Calculations on the (11-20) surface of YLuSe2F2 (space group R-3m) (4.0 Å film) with HSE yield a VBM depth below vacuum of 6.97 eV.
Calculations on NaCl-type caesium iodide(110) (d_slab = 8.3 Å) with GGA-PBEsol yield a VBM depth below vacuum of 5.01 eV. Experiment gives CsI (Pm-3m) an ionisation energy of 6.45 eV (photoelectric threshold).